Calculated properties

Task: estimate the rev-vdW-DF2 result for the AlCl3 adsorption complex on clean Pd(111) (coverage 0.95 × 10¹⁴ cm⁻², molecular state).
Answer: shortest bond from adsorbate Al to surface Pd 2.55 Å